Simulation summary

Compound & Symmetry & Functional & Remark & Ga₄PBi₂Sb–Al₄PBi₂Sb mixing energy (I4̄2m endmembers as reference) [meV/atom] \\
\hline
Al2Ga2PBi2Sb & C2 & DFT-PBEsol & - & 4.251 \\
Al3GaPBi2Sb & Cm & LAK & doubtful: it includes the strain energy of another functional's geometry & 1.898 \\